First-principles data

Task: estimate the DFT (r2SCAN) result for the La-Y-Au compound La2YAu2 (space group P4/mbm).
Answer: density 8.95 g/cm³, energy above competing phases 38 meV/atom, cohesive energy 4.49 eV/atom and states at Fermi level 1.01 per eV per atom